Calculated properties

r²SCAN + one-dimensional multiphonon theory with HSE06 coupling predicts that Nb on Hf's site next to Si on Hf's site in monoclinic HfO2 (P21/c) (net spin 1 μB at charge 0 and 2 μB at charge -1, in a metastable form at charge 0) (remark: from an extrapolated curve; such values missed their lab check badly, and real capture can be far faster) has a direct multiphonon capture cross-section at 300 K (electron capture at charge 0) of 1.8e-15 cm².
DD-r²SCAN + one-dimensional multiphonon theory with HSE06 coupling predicts that Si(Hf) in hafnium zirconate (Pc, monoclinic) (μ_tot(q = +1) = 1 μB, μ_tot(q = 0) = 0 μB) (remark: it has rearranged away from the named sites; the host also self-traps holes; from an extrapolated curve; near or past the s-wave limit, so it only shows fast capture; such values missed their lab check badly, and real capture can be far faster) has a direct multiphonon capture cross-section at 300 K (hole capture at charge 0) of 2.1e-14 cm².
HISS + one-dimensional multiphonon theory with HSE06 coupling predicts that Mn on Ti's site in rutile TiO2 (P42/mnm) (net spin 4 μB at charge +1 and 3 μB at charge 0) (remark: the same atoms are lower as another defect; depends on the cell's size; the host also self-traps holes; from an extrapolated curve; such values missed their lab check badly, and real capture can be far faster) has a direct multiphonon capture cross-section at 300 K (hole capture at charge 0) of 9.5e-15 cm².
r²SCAN + one-dimensional multiphonon theory with HSE06 coupling gives a V(O)-V(O) pair in α-quartz silicon dioxide (total spin moment of 1 μB in the +1 charge state and 0 μB in the 0 charge state, with a metastable structure in the 0 charge state) (remark: one charge is never the lowest (negative U); other routes probably dominate; depends on where the coupling is taken; such values missed their lab check badly, and real capture can be far faster) a direct multiphonon capture cross-section at 300 K (electron capture at charge +1) of 3.3e-18 cm².
HISS + one-dimensional multiphonon theory with HSE06 coupling predicts that a N(i)-H(i) pair in gallium(III) nitride (μ_tot(q = +1) = 1 μB, μ_tot(q = 0) = 0 μB) (remark: depends on where the coupling is taken; such values missed their lab check badly, and real capture can be far faster) has a direct multiphonon capture cross-section at 300 K (hole capture at charge 0) of 1e-18 cm².
HSE06 + one-dimensional multiphonon theory gives a V(In)-Li(Zn) pair in indium gallium zinc oxide (P2/m, monoclinic) (cation-ordered structure, In site coordinated by 6 O, average distance 2.19 Å, total magnetic moment 1 μB for q = -1 and 2 μB for q = -2, metastable configuration for q = -1) (remark: may be a broken-symmetry spin state; one charge is never the lowest (negative U); the carrier's state changes on the way, so the curve is extrapolated; from an extrapolated curve; such values missed their lab check badly, and real capture can be far faster) a direct multiphonon capture cross-section at 300 K (electron capture at charge -1) of 8.3e-20 cm², a direct multiphonon capture cross-section at 150 K (electron capture at charge -1) of 5.9e-21 cm², a direct multiphonon capture cross-section at 450 K (electron capture at charge -1) of 3.7e-19 cm² and a direct multiphonon capture coefficient at 300 K (electron capture at charge -1) of 1.9e-12 cm³/s.
DD-r²SCAN + one-dimensional multiphonon theory with HSE06 coupling gives Ni(Al) in rhombohedral lanthanum aluminum oxide (μ_tot(q = +1) = 0 μB, μ_tot(q = 0) = 1 μB) (remark: such values missed their lab check badly, and real capture can be far faster) a direct multiphonon capture cross-section at 300 K (hole capture at charge 0) of 2.1e-16 cm².
DD-r²SCAN + one-dimensional multiphonon theory with HSE06 coupling predicts that As on Ga's site next to a vacancy of Ga in zinc-blende GaAs (F-43m) (net spin 2 μB at charge +1 and 1 μB at charge 0) (remark: the same atoms are lower as another defect; the spin is unsure; the carrier changes its orbital on the way; from an extrapolated curve; near or past the s-wave limit, so it only shows fast capture; such values missed their lab check badly, and real capture can be far faster) has a direct multiphonon capture cross-section at 300 K (hole capture at charge 0) of 7.1e-14 cm².
r²SCAN + one-dimensional multiphonon theory with HSE06 coupling gives Pb(Ga) in β-gallia (on Ga bonded to 6 O at 2.00 Å on average, magnetization 1 μB per cell at charge 0 and 0 μB per cell at charge -1) (remark: one charge is never the lowest (negative U); such values missed their lab check badly, and real capture can be far faster) a direct multiphonon capture cross-section at 300 K (electron capture at charge 0) of 4.9e-14 cm².
HISS + one-dimensional multiphonon theory with HSE06 coupling predicts that Bi(La) in hexagonal lanthanum(III) oxide (P-3m1, trigonal) (μ_tot(q = +2) = 0 μB, μ_tot(q = +1) = 1 μB) (remark: one charge is never the lowest (negative U); one vibration describes it poorly; other routes probably dominate; such values missed their lab check badly, and real capture can be far faster) has a direct multiphonon capture cross-section at 300 K (electron capture at charge +2) of 2.1e-24 cm².
HISS + one-dimensional multiphonon theory with HSE06 coupling predicts that Mg on Sn's site in rutile SnO2 (P42/mnm) (net spin 3 μB at charge +1 and 2 μB at charge 0) (remark: the same atoms are lower as another defect; the spin is unsure; from an extrapolated curve; other routes probably dominate; such values missed their lab check badly, and real capture can be far faster) has a direct multiphonon capture cross-section at 300 K (electron capture at charge +1) of 1.4e-21 cm².
HSE06 + one-dimensional multiphonon theory predicts that Ni(Zn) in zinc(II) oxide (μ_tot(q = +1) = 3 μB, μ_tot(q = 0) = 2 μB) (remark: from an extrapolated curve; such values missed their lab check badly, and real capture can be far faster) has a direct multiphonon capture cross-section at 300 K (hole capture at charge 0) of 4.2e-15 cm², a direct multiphonon capture cross-section at 150 K (hole capture at charge 0) of 6.1e-15 cm², a direct multiphonon capture cross-section at 450 K (hole capture at charge 0) of 3.2e-15 cm², a direct multiphonon capture coefficient at 300 K (hole capture at charge 0) of 3.7e-08 cm³/s and an activation energy of the capture cross-section near 300 K (hole capture at charge 0) of -0.02 eV.
DD-r²SCAN + one-dimensional multiphonon theory with HSE06 coupling predicts that N(O) in bixbyite scandium(III) oxide (μ_tot(q = 0) = 1 μB, μ_tot(q = -1) = 0 μB) (remark: other routes probably dominate; such values missed their lab check badly, and real capture can be far faster) has a direct multiphonon capture cross-section at 300 K (hole capture at charge -1) of 2.4e-19 cm².
r²SCAN + one-dimensional multiphonon theory with HSE06 coupling gives Cu(Ti) in antiferrodistortive strontium titanium oxide (μ_tot(q = -1) = 2 μB, μ_tot(q = -2) = 1 μB) (remark: depends on the cell's size; may include a distortion of the host itself; from an extrapolated curve; depends on where the coupling is taken; such values missed their lab check badly, and real capture can be far faster) a direct multiphonon capture cross-section at 300 K (electron capture at charge -1) of 1.7e-15 cm².
HSE06 + one-dimensional multiphonon theory gives Ag on C's site in C (Fd-3m) (net spin 1 μB at charge +2 and 2 μB at charge +1) (remark: the spin is unsure; the carrier changes its orbital on the way; from an extrapolated curve; such values missed their lab check badly, and real capture can be far faster) a direct multiphonon capture cross-section at 300 K (hole capture at charge +1) of 7.6e-19 cm², a direct multiphonon capture cross-section at 150 K (hole capture at charge +1) of 5.3e-20 cm², a direct multiphonon capture cross-section at 450 K (hole capture at charge +1) of 2.8e-18 cm², a direct multiphonon capture coefficient at 300 K (hole capture at charge +1) of 1.1e-11 cm³/s and an activation energy of the capture cross-section near 300 K (hole capture at charge +1) of 0.09 eV.
HSE06 + one-dimensional multiphonon theory predicts that Al(i) in aluminium nitride (μ_tot(q = +2) = 1 μB, μ_tot(q = +1) = 0 μB) (remark: one charge is never the lowest (negative U); other routes probably dominate; such values missed their lab check badly, and real capture can be far faster) has a direct multiphonon capture cross-section at 300 K (electron capture at charge +2) of 1.8e-15 cm², a direct multiphonon capture cross-section at 150 K (electron capture at charge +2) of 2.3e-15 cm², a direct multiphonon capture cross-section at 450 K (electron capture at charge +2) of 2.1e-15 cm², a direct multiphonon capture coefficient at 300 K (electron capture at charge +2) of 3.9e-08 cm³/s and an activation energy of the capture cross-section near 300 K (electron capture at charge +2) of 0.00 eV.
DD-r²SCAN + one-dimensional multiphonon theory with HSE06 coupling predicts that a Ti(Si)-C(Si) pair in beta-trisilicon tetranitride (total spin moment of 0 μB in the -2 charge state and 1 μB in the -3 charge state, with a metastable structure in the -3 charge state) (remark: the spin is unsure; the repulsion is overstated; such values missed their lab check badly, and real capture can be far faster) has a direct multiphonon capture cross-section at 300 K (electron capture at charge -2) of 1.1e-21 cm².
HSE06 + one-dimensional multiphonon theory predicts that a vacancy of In next to a vacancy of O in bixbyite In2O3 (Ia-3) (on the In site with 6 O neighbours at a mean 2.19 Å, net spin 1 μB at charge 0 and 0 μB at charge -1) (remark: one charge is never the lowest (negative U); the host also self-traps holes; from an extrapolated curve; near or past the s-wave limit, so it only shows fast capture; such values missed their lab check badly, and real capture can be far faster) has a direct multiphonon capture cross-section at 300 K (hole capture at charge -1) of 3.8e-14 cm², a direct multiphonon capture cross-section at 150 K (hole capture at charge -1) of 4.8e-14 cm², a direct multiphonon capture cross-section at 450 K (hole capture at charge -1) of 3.7e-14 cm², a direct multiphonon capture coefficient at 300 K (hole capture at charge -1) of 2e-07 cm³/s and an activation energy of the capture cross-section near 300 K (hole capture at charge -1) of 0.00 eV.
HSE06 + one-dimensional multiphonon theory predicts that vanadium replacing Si neighboring Ga replacing Si in 4H-carborundum (first defect on the hexagonal (h) and second on the cubic (k) Si site, net magnetic moment 1 μB when the charge is -1 and 2 μB when it is -2) (remark: the pair isn't bound at some charges; such values missed their lab check badly, and real capture can be far faster) has a direct multiphonon capture cross-section at 300 K (electron capture at charge -1) of 3.1e-18 cm², a direct multiphonon capture cross-section at 150 K (electron capture at charge -1) of 8.9e-19 cm², a direct multiphonon capture cross-section at 450 K (electron capture at charge -1) of 5.4e-18 cm², a direct multiphonon capture coefficient at 300 K (electron capture at charge -1) of 6.1e-11 cm³/s and an activation energy of the capture cross-section near 300 K (electron capture at charge -1) of 0.04 eV.
r²SCAN + one-dimensional multiphonon theory with HSE06 coupling predicts that C(O) in magnesia (μ_tot(q = 0) = 2 μB, μ_tot(q = -1) = 1 μB) (remark: from an extrapolated curve; other routes probably dominate; such values missed their lab check badly, and real capture can be far faster) has a direct multiphonon capture cross-section at 300 K (electron capture at charge 0) of 1.8e-24 cm² and a direct multiphonon capture cross-section at 300 K (hole capture at charge -1) of 2e-20 cm².
HISS + one-dimensional multiphonon theory with HSE06 coupling predicts that O(i) in monoclinic zirconium oxide (μ_tot(q = +2) = 0 μB, μ_tot(q = +1) = 1 μB) (remark: a lower electronic state was found; one charge is never the lowest (negative U); the carrier changes its orbital on the way; the host also self-traps holes; such values missed their lab check badly, and real capture can be far faster) has a direct multiphonon capture cross-section at 300 K (hole capture at charge +1) of 2.9e-19 cm².
r²SCAN + one-dimensional multiphonon theory with HSE06 coupling predicts that V(Zn) in sphalerite (zinc(II) sulfide) (μ_tot(q = 0) = 0 μB, μ_tot(q = -1) = 1 μB) (remark: the spin is unsure; one charge is never the lowest (negative U); one vibration describes it poorly; less sure for a partly filled level; from an extrapolated curve; other routes probably dominate; such values missed their lab check badly, and real capture can be far faster) has a direct multiphonon capture cross-section at 300 K (hole capture at charge -1) of 4.3e-24 cm².